B_Si at the Σ5 (210)[001] STGB in diamond-cubic Si, substituting on the most open Si site, charge -1, one solute atom per 0.99 nm²
functional: DFT-r2SCAN
remark: not checked against measurements; no finite-size charge correction
dopant or impurity segregation energy, bulk Si substitutional site as zero (negative if trapped): 0.16 eV